When a Zr dopant on a Hf site (Zr_Hf) in o-HfO₂ (Pca2₁, orthorhombic) (most favourable atomic arrangement for each defect charge) is calculated with HSE06 (remark: not checked against measurements), the Ω_rel for q = -1 with E_F at the valence-band maximum is 3.3 Å3 and the trace of the relaxation volume tensor for q = -1, E_F at the CBM is 1.9 Å3. When interstitial C in beta-Si3N4 (P63/m) (in the lowest form on its migration path) is calculated with r2SCAN (remark: not checked against measurements), the Ω_rel for q = -2 with E_F at the valence-band maximum is 9.3 Å3 and the trace of the relaxation volume tensor for q = -2, E_F at the CBM is 4.7 Å3. When migration of the N interstitial in Ni (Fm-3m, cubic) (ferromagnetic state, highest-energy saddle for three-dimensional migration, N–Ni coordination number 4) is calculated with RPBE (remark: rough, from a coarse k-mesh), the defect relaxation volume is 9.6 Å3. We ran HSE06 on interstitial F in cubic Y2O3 (Ia-3) (in the lowest form on its migration path) (remark: a rival form or path lies close; not checked against measurements) and found that its Ω_rel for q = -1 with E_F at the valence-band maximum is 6.1 Å3 and its trace of the relaxation volume tensor for q = -1, E_F at the CBM is 1.4 Å3. We ran HSE06 on substitutional C (C_Ge) in α-Ge (most favourable atomic arrangement for each defect charge) and found that its defect relaxation volume for q = 0 is -28.3 Å3, its slope of the defect formation energy versus biaxial strain in the (001) plane (tensile positive) for charge state 0 is 166 meV/% and its strain derivative of the defect formation energy under uniaxial tension along [110], charge state 0 is 81 meV/%. We ran RPBE on the Al–vacancy complex (Al_Ti–V_Ti) in C54 TiSi₂ (at the lowest point of the migration energy curve) (remark: a rival form or path lies close; not checked against measurements) and found that its defect relaxation volume is -2.2 Å3. We ran PBEsol on interstitial Ni in CuAu-I ordered InGaAs2 (P-4m2) (an ordered alloy, in the lowest form on its migration path) (remark: a rival form or path lies close; not checked against measurements) and found that its defect relaxation volume for q = 0 is 6.9 Å3. We ran r2SCAN on the Al–Fe complex (Al_Si–Feᵢ) in diamond cubic Si (most favourable atomic arrangement for each defect charge) and found that its defect relaxation volume for q = 0 is 7.5 Å3, its slope of the defect formation energy versus biaxial strain in the (001) plane (tensile positive) for charge state 0 is -57 meV/%, its dE_f/dε for uniaxial stress ∥ [110] (ε > 0 in tension, q = 0, min. over orientations) is -39 meV/% and its highest slope of formation energy vs. tensile strain among defect orientations, uniaxial stress along [110], charge 0 is -15 meV/%. When the F–vacancy complex (F_O–V_O) in ordered Hf₀.₅Zr₀.₅O₂ (Pc, monoclinic) (ordered alloy, lowest-energy configuration for each charge state) is calculated with DD-r²SCAN (remark: not checked against measurements), the Ω_rel for q = -3 with E_F at the valence-band maximum is 7.6 Å3, the trace of the relaxation volume tensor for q = -3, E_F at the CBM is 1.1 Å3, the linear strain dependence of the formation energy under in-plane biaxial tension on (001), defect charge -3, Fermi level pinned at the valence band edge is -22 meV/% and the formation energy change per unit tensile strain under [100] uniaxial stress, q = -3, E_F at the valence band maximum is 113 meV/%. We ran HSE06 on the P–vacancy complex (P_N–V_N) in cubic BN (at the lowest point of the migration energy curve) (remark: not checked against measurements) and found that its Ω_rel for q = +1 with E_F at the valence-band maximum is 9.0 Å3 and its trace of the relaxation volume tensor for q = +1, E_F at the CBM is 9.6 Å3. When F on O's site next to a vacancy of Hf in HfSiO4 (I41/amd) (in its lowest form at each charge) is calculated with HSE06 (remark: not checked against measurements), the Ω_rel for q = -1 with E_F at the valence-band maximum is 5.5 Å3, the trace of the relaxation volume tensor for q = -1, E_F at the CBM is 1.6 Å3, the linear strain dependence of the formation energy under in-plane biaxial tension on (001), defect charge -1, Fermi level pinned at the valence band edge is -45 meV/%, the dE_f/dε for uniaxial stress ∥ [100] (ε > 0 in tension, q = -1, E_F = E_VBM, min. over orientations) is -82 meV/% and the max. dE_f/dε over orientations (uniaxial stress ∥ [100], tensile ε > 0, q = -1, E_F = E_VBM) is 40 meV/%. We ran DD-r²SCAN on Hf on Al's site next to a vacancy of Al in wurtzite AlN (P63mc) (in its lowest form at each charge) (remark: not checked against measurements) and found that its defect relaxation volume for q = 0 is 9.7 Å3, its slope of the defect formation energy versus biaxial strain in the (001) plane (tensile positive) for charge state 0 is -368 meV/%, its dE_f/dε for uniaxial stress ∥ [100] (ε > 0 in tension, q = 0, min. over orientations) is -136 meV/% and its highest slope of formation energy vs. tensile strain among defect orientations, uniaxial stress along [100], charge 0 is -129 meV/%. We ran DD-r²SCAN on a vacancy of O next to a vacancy of O in wurtzite ZnO (P63mc) (in its lowest form at each charge) (remark: the pair may not be bound; not checked against measurements) and found that its defect relaxation volume for q = 0 is -15.6 Å3, its slope of the defect formation energy versus biaxial strain in the (001) plane (tensile positive) for charge state 0 is 178 meV/%, its dE_f/dε for uniaxial stress ∥ [100] (ε > 0 in tension, q = 0, min. over orientations) is 47 meV/% and its highest slope of formation energy vs. tensile strain among defect orientations, uniaxial stress along [100], charge 0 is 50 meV/%. When the N–W complex (N_O–W_In) in InGaZnO₄ (P2/m, monoclinic) (cation-ordered structure, lowest-energy configuration for each charge state) is calculated with HSE06 (remark: not checked against measurements), the Ω_rel for q = +2 with E_F at the valence-band maximum is 4.9 Å3, the trace of the relaxation volume tensor for q = +2, E_F at the CBM is 12.3 Å3, the linear strain dependence of the formation energy under in-plane biaxial tension on (001), defect charge +2, Fermi level pinned at the valence band edge is 237 meV/% and the formation energy change per unit tensile strain under [100] uniaxial stress, q = +2, E_F at the valence band maximum is 47 meV/%. We ran PBEsol on an interstitial Ar atom (Arᵢ) in baddeleyite (ZrO₂) (at the lowest point of the migration energy curve) (remark: not checked against measurements) and found that its defect relaxation volume for q = 0 is 14.0 Å3. We ran r2SCAN on migration of the B interstitial in TaN (P-6m2, hexagonal) (at rest B takes a site of N and pushes that atom out, at the highest saddle for diffusion within the (001) plane, B next to 2 N) (remark: rough, from a coarse k-mesh) and found that its defect relaxation volume is 7.8 Å3. When Cu on Al's site in CuAl (C2/m) (site of multiplicity 2 and symmetry 2/m, cell with β = 125°) is calculated with r2SCAN, the Ω_rel (supercell size: 100 sites) is -3.2 Å3 and the Bader charge of the Cu antisite atom is -0.34 e. When off-center H on Rh's site in Rh (Fm-3m) is calculated with r2SCAN, the Ω_rel (supercell size: 216 sites) is -3.4 Å3, the d_min(defect–Rh) is 1.81 angstrom, the off-centre displacement of the H defect atom from its site is 1.25 angstrom and the Bader charge on the H point-defect atom is -0.11 e. We ran RPBE on substitutional vanadium in hcp Co (P6₃/mmc, hexagonal) (remark: this method missed its lab check) and found that its defect relaxation volume is 1.1 Å3, its dE_f/dε for biaxial strain in the (001) plane, tension positive is -29 meV/% and its ∂E_form/∂ε for [100] uniaxial loading with free lateral relaxation, tensile strain positive is -8 meV/%. When substitutional Ga on the Al site at the (111) intrinsic stacking fault in Al (Fm-3m, cubic) is calculated with r²SCAN (VASP), the relaxation volume at a bulk-like site far from the fault plane is 0.8 Å3. We ran HSE06 on the N–N complex (N_O–N_O) in tetragonal rutile SnO₂ (most favourable atomic arrangement for each defect charge) (remark: not checked against measurements) and found that its Ω_rel for q = -1 with E_F at the valence-band maximum is 6.1 Å3 and its trace of the relaxation volume tensor for q = -1, E_F at the CBM is -2.7 Å3. We ran r2SCAN on the B–P complex (B_C–P_C) in 4H-SiC (most favourable atomic arrangement for each defect charge) (remark: not checked against measurements) and found that its defect relaxation volume for q = 0 is 16.9 Å3, its slope of the defect formation energy versus biaxial strain in the (001) plane (tensile positive) for charge state 0 is -442 meV/%, its dE_f/dε for uniaxial stress ∥ [100] (ε > 0 in tension, q = 0, min. over orientations) is -180 meV/% and its highest slope of formation energy vs. tensile strain among defect orientations, uniaxial stress along [100], charge 0 is -176 meV/%. When Hg on Si's site in α-quartz SiO2 (P3221) (in its lowest form at each charge) is calculated with DD-r²SCAN (remark: not checked against measurements), the Ω_rel for q = -2 with E_F at the valence-band maximum is 24.1 Å3, the trace of the relaxation volume tensor for q = -2, E_F at the CBM is -17.3 Å3, the linear strain dependence of the formation energy under in-plane biaxial tension on (001), defect charge -2, Fermi level pinned at the valence band edge is -115 meV/%, the dE_f/dε for uniaxial stress ∥ [100] (ε > 0 in tension, q = -2, E_F = E_VBM, min. over orientations) is -78 meV/% and the max. dE_f/dε over orientations (uniaxial stress ∥ [100], tensile ε > 0, q = -2, E_F = E_VBM) is 1 meV/%. When the H–H complex (Hᵢ–Hᵢ) in zinc-blende Si₀.₅Ge₀.₅ (ordered alloy, lowest-energy configuration for each charge state) is calculated with r2SCAN (remark: not checked against measurements), the defect relaxation volume for q = 0 is 5.5 Å3, the lower bound over defect orientations of the formation energy change per unit tensile biaxial strain in the (001) plane, defect charge 0 is -42 meV/%, the upper bound over defect orientations of the formation energy change per unit tensile biaxial strain in the (001) plane, defect charge 0 is -35 meV/%, the dE_f/dε for uniaxial stress ∥ [110] (ε > 0 in tension, q = 0, min. over orientations) is -20 meV/% and the highest slope of formation energy vs. tensile strain among defect orientations, uniaxial stress along [110], charge 0 is -17 meV/%.